When a neutral Br vacancy (site 2 of 2) in CsNaPb2Br6 (R3) (30-atom cell) is calculated with DD-PBE0, the theoretical widest gap near the Fermi level is 1.912 eV, the theoretical gap between filled and empty levels is 1.841 eV, the net spin moment of the cell is 1 μB and the largest spin moment on one atom is 0.360 μB.
We ran r2SCAN meta-GGA on an O-on-S substitution (OS) (5-fold site) in S₄Sc₃ (P1̄, No. 2) (1 in 16) and found that its substitution energy is -1.10 eV.
We ran DFT-LDA on a (110) slab of Ta₃VW₄ (P4/mmm, No. 123) (11.2 Å film) (remark: doubtful) and found that its density of states within about 0.2 eV of the Fermi level is 0.876 states/eV per atom.
We ran AM05 on Ti2In2N (R-3m) and found that its theoretical band gap is 0.00 eV.
When the (110) surface of Mo2RhNi (Pmmm) (6.6 Å film) is calculated with PET-OMat-S (machine-learned potential), the surface energy is 2.28 J/m².
When a C-on-N substitution (CN) (6-fold site) in HfN₂Zn (P3m1, No. 156) (1 in 18) is calculated with PET-OMat-S+D3(BJ) (machine-learned potential), the substitution energy is 2.77 eV.
We ran DFT-LDA on a (111) slab of SbTi₃ (Pm3̄m, No. 221) (9.5 Å film) and found that its density of states within about 0.2 eV of the Fermi level is 1.294 states/eV per atom.
When an Al-on-Ga substitution (AlGa) in GaMnRh₂ (P4/mmm, No. 123) (1 in 8) is calculated with r2SCAN meta-GGA, the lattice constant a is 4.248 Å, the lattice constant c is 3.030 Å, the mean distance from the doped site to its 8 nearest neighbours is 2.605 Å and the change in volume per atom is -0.141 %.
When Ir₂La₄Rh (C2/m, No. 12) is calculated with vdW-DF2 (remark: doubtful: it includes the strain energy of another functional's geometry), the formation energy is -0.80 eV per atom.
When a neutral Ba interstitial in BaCaAu2As2 (P-3m1) (24-atom cell, from the pure elements) is calculated with HSE06 hybrid DFT (remark: doubtful: it includes the strain energy of another functional's geometry), the formation energy is 2.53 eV.
When a neutral C interstitial defect (Cᵢ) in Ba₂O₆PbSc (Fm3̄m, No. 225) (30-atom cell, from the pure elements) is calculated with DFT (PBEsol), the formation energy is -3.11 eV.
When a (001) slab of AuNbTi (P4/nmm, No. 129) (9.2 Å film) is calculated with DFT (PBEsol), the density of states within about 0.2 eV of the Fermi level is 1.185 states/eV per atom.